Simulation summary

| Formula | Space group | Case | Theory | Remark | Surface energy [J/m²] | expt. |
|---|---|---|---|---|---|---|
| alpha-MnTe | P63/mmc | (10-10) surface, 7.3 Å film | PET-OMat-S (machine-learned potential) | not the ground state | 0.36 | - |
| orthorhombic Ta₂NbC₃ | Immm | (0 1 0) surface plane, 9.0 Å film | PBE | - | 1.51 | - |
| rhombohedral CaMgGe₂Si₂ | R3m | (112̄0) surface plane, 3.8 Å film | r2SCAN | doubtful: it includes the strain energy of another functional's geometry | 0.77 | - |
| hexagonal InAlO₃ | P6₃/mmc | (101̄0) surface plane, 5.6 Å film | PBEsol | - | 0.94 | - |
| bcc In | - | (1 1 1) surface plane, 6.6 Å film | PET-OMAD-S (machine-learned potential) | - | 0.46 | In (I4/mmm): mean surface energy 0.674 J/m² (high temperature, near melting point) |
| tetragonal IrNiCuAl₃ | P4mm | (1 1 0) surface plane, 6.3 Å film | r2SCAN | doubtful: it includes the strain energy of another functional's geometry | 1.73 | - |
| ferroelectric orthorhombic HfO₂ | - | (0 1 0) surface plane, 15.2 Å film | LDA | doubtful: it includes the strain energy of another functional's geometry | 2.17 | - |
| Ag3Br2I | I4/mmm | (110) surface, 11.6 Å film | PBEsol | - | 0.15 | - |
| rock-salt NaH | - | (1 1 0) surface plane, 3.4 Å film | PBE | - | 0.40 | - |
| monoclinic CoNiSi₄ | C2/m | (1 0 0) surface plane, 6.2 Å film | PBE | - | 1.24 | - |
| orthorhombic HfTiO₄ | Pmma | (1 0 0) surface plane, 7.8 Å film | r2SCAN | doubtful: it includes the strain energy of another functional's geometry | 0.96 | - |
| B1 PbSe | - | (1 1 0) surface plane, 4.3 Å film | PBEsol | - | 0.27 | - |
| 2H-AlN | - | (101̄0) surface plane, 13.5 Å film | PW91 | doubtful: it includes the strain energy of another functional's geometry | 2.14 | - |
| orthorhombic SnSiO₄ | Cmmm | (0 1 0) surface plane, 13.0 Å film | PBE | - | 1.03 | - |
| tetragonal Zr₄CAs₄ | I4/mmm | (1 0 0) surface plane, 7.0 Å film | PBEsol | - | 0.78 | - |
| tetragonal RuIr | P4/mmm | (1 1 0) surface plane, 9.6 Å film | PBE | - | 3.09 | - |